Calculated properties

* Cu4LaO4 (space group P4/mmm), spin polarisation off: r²SCAN+rVV10 volume per atom 14.6 Å^3/atom
* MnBiF6 (space group P-1): r²SCAN+U+rVV10 mass density 6.01 g/cm^3, formation energy ΔE_cp relative to the most competing phases 28 meV atom⁻¹